Computed values

[optB88-vdW//rev-vdW-DF2] reaction Al(CH3CH(CH2)CH3)2* + CuCl* → Al(CH3CH(CH2)CH3)2Cl* + Cu* on Al/Cu-terminated θ-CuAl2(101) (remark: this method puts whole depositions too far uphill): reaction energy (each species adsorbed separately) = -0.21 eV
[RPBE//rev-vdW-DF2] CH3C(C)OH(a) → CH2C(C)OH(a) + H(a) on the Ir(100) facet (remark: not checked against measurements): reaction energy (each species adsorbed separately) = 0.25 eV
[rev-vdW-DF2] dissociation of surface-bound SiIOCH(CH2N(CH3)2)(CH3) into surface-bound 1-dimethylamino-2-propoxide (dmap) and SiI on Ni/Si-terminated NiSi(010) (axes b < a < c), dmap: 1-dimethylamino-2-propoxide (remark: not checked against measurements): reaction energy (each species adsorbed separately) = -0.30 eV
[r²SCAN+rVV10//rev-vdW-DF2] CH2C(C)CH2* → CH2CC* + CH2* on Al-terminated Ni2Al3(10-11) (remark: not checked against measurements): reaction energy (each species adsorbed separately) = 0.34 eV
[optB88-vdW//rev-vdW-DF2] CH2NC(ads) → CHNC(ads) + H(ads) on RuAl(110) with mixed Al/Ru termination (remark: not checked against measurements): reaction energy (each species adsorbed separately) = -0.07 eV
[r²SCAN+rVV10//rev-vdW-DF2] the reaction CH3CH(CH3)NCHCH3* → CH3CH(CH3)NCCH3* + H* on Al-terminated NiAl(100) (remark: not checked against measurements): reaction energy (each species adsorbed separately) = -0.08 eV
[r²SCAN+rVV10//rev-vdW-DF2] CH3CHCHC* → CH2CHCHC* + H* on Al/Cu-terminated η2-CuAl(001) (axes b < c < a) (remark: not checked against measurements): reaction energy (each species adsorbed separately) = 0.14 eV
[optB88-vdW//rev-vdW-DF2] BH3* → BH2* + H* on acac-precovered Rh(211) (1.7 acac/nm²), 1.78 nm² cell, acac: acetylacetonate (remark: not checked against measurements; an adsorbed state may be short-lived): reaction energy (each species adsorbed separately) = -0.32 eV